Calculated properties

the reaction cyclo[C(CC)CHCHCCHCH]* + O* → cyclo[C(CC)CCHCCHCH]* + OH* on Ru(10-11) was studied in harmonic transition-state theory on rev-vdW-DF2 (remark: this method missed its lab check on barriers), where its log10 of the forward rate constant in s⁻¹ (200 °C, per site at unit coverages) equals -4.9, its log10 of the forward rate constant in s⁻¹ (300 °C, per site at unit coverages) equals -1.7, its log10 of the forward rate constant in s⁻¹ (400 °C, per site at unit coverages) equals 0.5 and its log10 of the backward rate constant in s⁻¹ (300 °C, per site at unit coverages) equals 3.9.

the bond scission of adsorbed MoO2Cl that gives MoO2* and Cl* on molybdenum (111) was studied in harmonic transition-state theory on r²SCAN+rVV10//rev-vdW-DF2 (remark: the same calculation in rev-vdW-DF2 missed its lab check on barriers), where its log10 of the forward rate constant in s⁻¹ (200 °C) equals 9.7, its log10 of the forward rate constant in s⁻¹ (300 °C) equals 10.2, its log10 of the forward rate constant in s⁻¹ (400 °C) equals 10.7 and its log10 of the backward rate constant in s⁻¹ (300 °C, per site at unit coverages) equals 8.9.

Within harmonic transition-state theory on rev-vdW-DF2, the reaction CHCHO* + O* → CHCO* + OH* on the Rh(211) surface (remark: this method missed its lab check on barriers) is found to have a log10 of the forward rate constant in s⁻¹ (200 °C, per site at unit coverages) of -1.2, a log10 of the forward rate constant in s⁻¹ (300 °C, per site at unit coverages) of 1.3, a log10 of the forward rate constant in s⁻¹ (400 °C, per site at unit coverages) of 3.1 and a log10 of the backward rate constant in s⁻¹ (300 °C, per site at unit coverages) of -5.4.

CH3C* → CH3* + C* on Ir(111) was studied in harmonic transition-state theory on rev-vdW-DF2 (remark: this method missed its lab check on barriers), where its log10 of the forward rate constant in s⁻¹ (200 °C) equals -5.2, its log10 of the forward rate constant in s⁻¹ (300 °C) equals -1.9, its log10 of the forward rate constant in s⁻¹ (400 °C) equals 0.4 and its log10 of the backward rate constant in s⁻¹ (300 °C, per site at unit coverages) equals 5.4.